First-principles data

compound; symmetry; theory; permittivity at 633 nm (ε1); permittivity at 633 nm (ε2)
AsLa2Ni2Sb; P-6m2, hexagonal; DFT (r2SCAN); 2.8; 17
CoMo4Ta5; P4/mmm, tetragonal; DFT (r2SCAN); -0.64; 21